Calculated properties

tetragonal Lu1 Tl3 Zr4 (I4/mcm) by DFT (r2SCAN) -> maximum local moment m$_{max}$ 0.48 μ_B, μ$_{0M}$ 0.19 T, absolute spin polarisation at the Fermi level 6 %, lowest energy among non-FM spin configurations, referenced to FM 56 meV per magnetic atom
orthorhombic Co1 Pt1 V1 (Imm2) by DFT (r2SCAN) -> maximum local moment m$_{max}$ 1.64 μ_B, μ$_{0M}$ 0.00 T, absolute spin polarisation at the Fermi level 0.0 %, lowest energy among non-FM spin configurations, referenced to FM -22 meV per magnetic atom